First-principles data

- tetragonal MgAg2Cu intermetallic (I4/mmm, No. 139), (100) surface plane, thickness t = 4.0 Å: HSE03 (remark: doubtful) work function 3.89 eV